Simulation summary

According to r2SCAN+rVV10//rev-vdW-DF2, the reaction Sc(N(CH3)2)2* → Sc(CH3NCH2)(N(CH3)2)* + H* on Al/Sc-terminated Al3Sc(111) (remark: this method puts whole depositions too far uphill) has a reaction energy with each species adsorbed separately of -0.05 eV. At the ωB97M(2)//PBE0-D3(BJ) level, the gas-phase reaction SeH(NEtMe) → Se + HNEtMe (remark: not checked against measurements) shows a reaction enthalpy at 298 K of 130.4 kJ mol⁻¹. According to r2SCAN-D4 on a saddle from the learned potential OrbMol-v2, the gas-phase oxidative addition Ru(C6H6) + CH3CH2I → Ru(C2H5)(C6H6)I (remark: not checked against measurements; DFT didn't confirm this saddle; backside and radical paths weren't searched) has an electronic energy of the singlet transition state relative to the separated reactants of -57.1 kJ mol⁻¹ and a transition-state electronic energy relative to the separated reactants (triplet path) of -80.8 kJ/mol. At the r2SCAN+rVV10 level, the reaction Si-O + H2O → Si-OH + H-O of one molecule with one Si-O bond in amorphous SiO_x (x = 1.75) in a supercell of composition Si40O70 (one typical bond, r = 1.62 Å, θ(Si–O–Si) = 125°, nearest neighbors of attacked Si: 4 O, of leaving O: 2 Si) (remark: the glass is a bond-switching model) shows a zero-point energy correction to the pre-reaction complex energy (relative to the free gas and the empty glass) of 0.06 eV and a ZPE correction to ΔE_rxn (relative to the separated gas molecule and glass) of 0.11 eV. At the ωB97M-V/C-PCM//B3LYP-D4 level, the aqueous cleavage of the Ge-O bond of GeH3-OH by H2O2 (keeping its O-O bond) (plus 3 explicit H2O, etchant conc. 1 M, proceeding associatively) (remark: this method missed its lab check; no saddle was found, so a constrained structure stands in for it) shows a Gibbs energy at 25 °C of the second transition state, where the germanium–oxygen bond breaks, referenced to infinitely separated reactants of 30.3 kJ mol⁻¹. At the GGA-PBEsol level, Hf0.5Zr0.5O2 (polar orthorhombic Pca2₁) doped with Ba on 9.38% of the cation sublattice and charge-balanced by vacancies on 4.69% of O sites (fully relaxed, single Zr15Hf14Ba3O61 SQS) (remark: a more distorted form of the stress-free polar phase is lower) shows an εr^S (static, mean) of 30.0, a κ along the long axis a (static, fixed strain) of 24.3, an ε22(0), electronic plus ionic, at fixed strain of 26.3 and a static dielectric tensor component ε33 at fixed strain, with 3 along the polar axis c of 39.2. According to PBEsol + a Boltzmann size-effect model, A15 Mo3Si (space group Pm-3n, #223) (no grain boundaries, completely diffuse surface scattering, orientation average) (remark: not checked against measurements; its bulk resistivity comes from a calculation that missed its lab check) has a thin-film resistivity at 295 K and 5 nm thickness of 21.5 μΩ-cm, a thin-film resistivity at 295 K and 10 nm thickness of 17.0 μΩ-cm, a thin-film resistivity at 295 K and 20 nm thickness of 14.6 μΩ-cm and a thin-film resistivity at 295 K and 50 nm thickness of 13.3 μΩ-cm. According to r2SCAN with HSE06 band edges, Cl_O in LiNbO3-type LiTaO3 (μi = μi(pure element) for every species) (remark: not converged with the cell's size; not checked against measurements) has an E_form (EF at midgap) of 2.28 eV and a preferred defect charge q with the electron chemical potential at mid-gap of 1 e. At the r²SCAN level, an O atom (bonded to 2 Ga and 1 Zn; 2.58 Å from the defect) at an O vacancy holding one H (charge +1; as H on metal; the missing O was bonded to 3 Ga; nearest metals Ga at 1.8 Å, Ga at 2.2 Å, Ga at 2.4 Å, Ga at 3.3 Å and Ga at 3.5 Å) in amorphous Ga-Zn mixed oxide with a molar Ga-to-Zn ratio of 5:1 (remark: such values missed their lab check; a learned potential made the glass) shows a ¹⁷O NMR quadrupolar coupling parameter C_Q of 4.35 MHz and a quadrupole asymmetry parameter η of 0.78. According to r²SCAN, ZrB2 (space group P6/mmm, #191) (AlB2-type crystal, [0001] shear loading on (11-20), cell otherwise free to relax) (remark: past the first instability in r2SCAN) has a smallest zirconium–boron separation at maximum stress between atoms that were neighbours at zero strain of 2.35 angstrom, a length of the longest original Zr–B bond at the stress maximum of 2.95 angstrom, a smallest boron–boron separation at maximum stress between atoms that were neighbours at zero strain of 1.82 angstrom and a length of the longest original B–B bond at the stress maximum of 1.98 angstrom. According to DFT-LDA, HfO2 (polar orthorhombic Pca2₁) doped with Ca on 3.12% of the cation sublattice and charge-balanced by vacancies on 1.56% of O sites ((001) thin film under -1% biaxial strain, one quasirandom Hf31CaO63 supercell) (remark: not checked against measurements) has an εr^S (static, mean) of 20.3, a film k value (static, out-of-plane, fixed strain) of 21.1, an average high-frequency dielectric constant ε∞ of 5.10, a κ along the long axis a (static, fixed strain) of 18.2, an ε22(0), electronic plus ionic, at fixed strain of 21.7 and a static dielectric tensor component ε33 at fixed strain, with 3 along the polar axis c of 21.1. At the LAK on r2SCAN geometries level, an O atom (bonded to 1 Ga and 3 Zn; 2.78 Å from the defect) at an O vacancy holding one H (charge +1; as H on metal; the missing O was bonded to 1 In, 1 Ga and 2 Zn; nearest metals Zn at 1.6 Å, In at 2.0 Å, Ga at 2.5 Å, Zn at 3.1 Å and Zn at 3.3 Å) in non-crystalline In–Ga–Zn oxide with [In]:[Ga]:[Zn] = 1:1:2 (remark: such values missed their lab check; a learned potential made the glass; includes a lasting rearrangement of the glass) shows a ¹⁷O NMR quadrupolar coupling parameter C_Q of 2.38 MHz. At the RPBE//rev-vdW-DF2 level, CHOH* on Si-terminated TaSi2(10-12) (remark: the same calculation in rev-vdW-DF2 missed its lab check; the surface itself rearranges) shows a formation energy taking CH4(g), H2O(g) and H2(g) as reference states of 2.23 eV. According to ωB97M-V//r2SCAN+rVV10, CF4 adsorbed on Si0.5Ge0.5(100)-(2×1), with one Cl on each dimer atom (coverage 0.82 per nm², intact) (remark: not checked against measurements; one random arrangement of the alloy) has an electronic adsorption energy ΔE_ads, exothermic negative of -0.14 eV. According to r²SCAN, Co on the Ru site at the Σ3 (111)[1-10] symmetric tilt grain boundary of CsCl-type RuAl (solute coverage of 3.24 nm⁻²) (remark: the functionals differ on the solute's moment) has a magnetic moment of the Co solute of 1.11 μB. At the HSE06 ΔSCF on r2SCAN geometries level, a V_O-V_Ti pair in tetragonal SrTiO3 (space group I4/mcm, #140) (charge -2, on the O site with 2 Ti at 1.96 Å and 4 Sr at 2.67 to 2.85 Å, atom: Ti with 5 O at 1.78 to 1.95 Å, 2.1 Å from the defect) (remark: such values missed their lab check, which had only other elements) shows a Ti 2p core-level shift relative to the perfect crystal of -0.36 eV.